DFT results

Q: What does RPBE + dilute-defect thermodynamics give for Al3Hf (space group I4/mmm, #139) (0.2 at% Al above stoichiometry, D0_22 (tI8) polymorph) (remark: the same calculation in r2SCAN missed its lab check on diffusion in compounds)?
A: The effective activation energy of Al vacancy diffusion along the c axis at 300 °C (formation + migration) is 3.52 eV, the Arrhenius activation energy of D_c for the Al antisite-vacancy pair at 300 °C, including defect formation and migration is 4.34 eV, the Arrhenius activation energy of D_c for the Hf antisite-vacancy pair at 300 °C, including defect formation and migration is 6.67 eV and the Q_eff (Al interstitial, ∥ c, 300 °C), formation plus migration is 1.76 eV.

Task: estimate the r2SCAN + dilute-defect thermodynamics result for Al6Re (space group Cmcm, #63) (Re-rich by 0.2 at.%) (remark: this method missed its lab check on diffusion in compounds).
Answer: effective Arrhenius activation energy at 300 °C for vacancy-mechanism diffusion along [010] via V_Al, vacancy formation included 1.68 eV and effective activation energy for diffusion via Al interstitials along the b axis at 300 °C (formation + migration) 2.22 eV